In2Al3Sb5 (space group No. 119)
functional: AM05
hole effective mass mh* harmonically averaged over directions: 0.111 m0

Ti2ZnN (space group No. 194), Al-for-Zn substitution (Al(Zn)), 1 out of 8
functional: DFT-HSE06
average DOS within approximately ±0.4 eV of the Fermi level: 0.329 states/eV per atom